First-principles data

Compound; Symmetry; Method; Result
GePtO4; Cmmm, No. 65; MACE-MPA-0 (machine-learned potential); "shear modulus (Hill average) 77.92 GPa; Young's modulus (Hill average) 203.9 GPa; Poisson's ratio (Hill average) 0.308; longitudinal speed of sound in a polycrystal 5.718 km/s; transverse speed of sound in a polycrystal 3.010 km/s; elastic Debye temperature 455.1 K"
GaBN2; P-4m2; PET-OMAD-S (machine-learned potential); "shear modulus (Hill average) 169.2 GPa; Young's modulus (Hill average) 416.3 GPa; highest zone-centre vibration of the computed cell 922.6 cm⁻¹; Poisson's ratio (Hill average) 0.230; longitudinal speed of sound in a polycrystal 9.464 km/s; transverse speed of sound in a polycrystal 5.601 km/s"
Au2ScLuO6; P2/m, No. 10; SevenNet-0 (machine-learned potential); "shear modulus (Hill average) 38.94 GPa; Young's modulus (Hill average) 105.4 GPa; Poisson's ratio (Hill average) 0.354; longitudinal speed of sound in a polycrystal 4.478 km/s; transverse speed of sound in a polycrystal 2.130 km/s; elastic Debye temperature 297.9 K"
Y2Rh; Fm-3m; SevenNet-0 (machine-learned potential); "shear modulus (Hill average) 15.29 GPa; Young's modulus (Hill average) 43.02 GPa; Poisson's ratio (Hill average) 0.407; longitudinal speed of sound in a polycrystal 4.086 km/s; transverse speed of sound in a polycrystal 1.621 km/s; elastic Debye temperature 182.9 K"
CuSbSn; F-43m; DFT (LDA); "shear modulus (Hill average) 15.55 GPa; Young's modulus (Hill average) 43.87 GPa; elastic constant C11 140.9 GPa; elastic constant C12 52.08 GPa; elastic constant C44 6.29 GPa; Poisson's ratio (Hill average) 0.410"
Ag2GeTe3; Cmc21, No. 36; PET-OMat-S (machine-learned potential); "shear modulus (Hill average) 11.68 GPa; Young's modulus (Hill average) 31.86 GPa; Poisson's ratio (Hill average) 0.364; longitudinal speed of sound in a polycrystal 3.080 km/s; transverse speed of sound in a polycrystal 1.425 km/s; elastic Debye temperature 150.1 K"
VPd2Zn; Fmmm; PET-OMat-S (machine-learned potential); "shear modulus (Hill average) 66.10 GPa; Young's modulus (Hill average) 170.9 GPa; highest zone-centre vibration of the computed cell 235.3 cm⁻¹; Poisson's ratio (Hill average) 0.293; longitudinal speed of sound in a polycrystal 4.899 km/s; transverse speed of sound in a polycrystal 2.652 km/s"
Ti3TaC2As2; P3m1; DFT (PBEsol); "shear modulus (Hill average) 94.87 GPa; Young's modulus (Hill average) 244.8 GPa; elastic constant C11 266.1 GPa; elastic constant C12 159.1 GPa; elastic constant C13 145.4 GPa; elastic constant C33 323.5 GPa"
Ru3OsSe8; R-3, No. 148; DFT (PBEsol); "shear modulus (Hill average) 105.5 GPa; Young's modulus (Hill average) 261.0 GPa; highest zone-centre vibration of the computed cell 280.1 cm⁻¹; energy of mixing from RuSe2 and OsSe2 in the Pa-3 structure -0.855 meV/atom; Poisson's ratio (Hill average) 0.237; longitudinal speed of sound in a polycrystal 5.839 km/s"
Al3AuZr2; R-3m, No. 166; EAM (force field); "shear modulus (Hill average) 26.60 GPa; Young's modulus (Hill average) 74.05 GPa; elastic constant C11 152.8 GPa; elastic constant C12 99.60 GPa; elastic constant C13 92.69 GPa; elastic constant C33 150.2 GPa"
Zn2CdMgSe4; R3m, No. 160; MACE-MPA-0 (machine-learned potential); "shear modulus (Hill average) 18.50 GPa; Young's modulus (Hill average) 49.15 GPa; elastic constant C11 74.94 GPa; elastic constant C12 37.21 GPa; elastic constant C13 29.69 GPa; elastic constant C33 86.20 GPa"
SnSi7C8; R3m, No. 160; PET-OMat-S+D3(BJ) (machine-learned potential); "shear modulus (Hill average) 165.5 GPa; Young's modulus (Hill average) 389.7 GPa; elastic constant C11 435.2 GPa; elastic constant C12 99.40 GPa; elastic constant C13 57.19 GPa; elastic constant C33 514.6 GPa"
ZnBa2SeO6; Fm-3m, No. 225; MACE-MPA-0+D3(BJ) (machine-learned potential); "shear modulus (Hill average) 54.43 GPa; Young's modulus (Hill average) 141.8 GPa; elastic constant C11 152.9 GPa; elastic constant C12 103.4 GPa; elastic constant C44 91.47 GPa; Poisson's ratio (Hill average) 0.303"
GaInTeS5; P1, No. 1; PET-OMAD-S (machine-learned potential); "shear modulus (Hill average) 5.82 GPa; Young's modulus (Hill average) 15.22 GPa; highest zone-centre vibration of the computed cell 373.9 cm⁻¹; Poisson's ratio (Hill average) 0.307; longitudinal speed of sound in a polycrystal 2.398 km/s; transverse speed of sound in a polycrystal 1.265 km/s"
Zn2KRbF6; Fm-3m, No. 225; PET-MAD-S 1.6 (machine-learned potential); "shear modulus (Hill average) 39.63 GPa; Young's modulus (Hill average) 102.5 GPa; highest zone-centre vibration of the computed cell 524.5 cm⁻¹; energy of mixing from KZnF3 and RbZnF3 in the Pm-3m structure 1.963 meV/atom; Poisson's ratio (Hill average) 0.293; longitudinal speed of sound in a polycrystal 5.467 km/s"
BaHCl2; P2/m; DFT (PBEsol); "shear modulus (Hill average) 12.49 GPa; Young's modulus (Hill average) 33.34 GPa; highest zone-centre vibration of the computed cell 4135 cm⁻¹; Poisson's ratio (Hill average) 0.335; longitudinal speed of sound in a polycrystal 3.716 km/s; transverse speed of sound in a polycrystal 1.853 km/s"